Calculated properties

Q: What does HSEsol give for InAl₂P₂As (010) in Cm, no. 8 (8.0 Å film)?
A: The CBM depth below vacuum is 3.98 eV.

Task: estimate the DFT-HSE06 result for Sb substituting for S (site 3 of 7) in a sheet of W5S7Se3 (1 in 14).
Answer: CBM depth below vacuum 5.21 eV

Task: estimate the HISS result for a (100) film of CsCdAs (about 9 Å thick (on the ordered crystal's own axes), with Bi for the outermost As).
Answer: CBM depth below vacuum 2.40 eV

Task: estimate the DFT-r2SCAN result for FrNa₂P (100) in Pmmn, no. 59 (9.9 Å film).
Answer: CBM depth below vacuum 2.34 eV

Q: What does HSE12s give for ZnAlAsSe (112̄0) in R3m, no. 160 (4.0 Å film)?
A: The CBM depth below vacuum is 3.05 eV.

Q: What does DFT-HSE06 give for Cd₄SnS₃Te₂ (112̄0) in R3m, no. 160 (8.3 Å film) (remark: doubtful: this k-mesh is coarse for a metal)?
A: The CBM depth below vacuum is 3.59 eV.

Q: What does DFT-PBEsol give for HgZn₂O₃ (010) in Fdd2, no. 43 (5.1 Å film)?
A: The CBM depth below vacuum is 4.14 eV.

Task: estimate the DFT-r2SCAN result for the (11-20) surface of TaAlN2 in P3m1 (9.3 Å film).
Answer: CBM depth below vacuum 3.23 eV